Computed values

1. α-cristobalite SiO2(101) with a single-silanol density of 4.9 nm⁻², band of the antisymmetric C-H stretch of CH3 bonded to N (the lower in wavenumber of 2 such; 3 modes per cell) at the reacting site after the step O-Hf(C5H5)(NMe2)2* → O-HfH(C5H5)(NMe2)* + MeN=CH2 (earlier: HfCp(NMe2)3 binds at O-H and loses NMe2 as HNMe2), 1.6 nm² cell: rev-vdW-DF2 (remark: the product may have lower forms) mean internuclear distance r of the bonds taking part in the stretch 1.107 angstrom
2. clean Si(111)-2×2 with adatoms, band of the Si-H stretch of SiH bonded to four Si (one mode per cell) at the reacting site after the step Si2H6(g) → Si2H5* + H* (at an adatom and the nearest rest atom (bare Si and bare Si)), 1.5 nm² cell: rev-vdW-DF2 (remark: the product may have lower forms) mean internuclear distance r of the bonds taking part in the stretch 1.511 angstrom